[r2SCAN meta-GGA] Hf at the Cu/SiO2 coincidence phase boundary, (111) plane of Cu against the O-terminated (0001) plane of α-quartz SiO2, one solute per 0.66 nm² of interface, lattice-matched at 4:1 surface cells with a 0° twist, mismatch strain of 2.8% and 2.8% taken up by SiO2 (remark: this method missed its lab check; an idealized interface, with no sites tried inside the SiO2; may depend strongly on the coverage; the conductor would break within itself first; the bare oxygen-rich face may have a lower form): Rice-Wang change in work of separation per solute atom, solute on the Cu fracture surface (negative if embrittling) = 3.70 eV, change in ideal work of separation per area, solute remaining on the Cu surface = 0.89 J/m²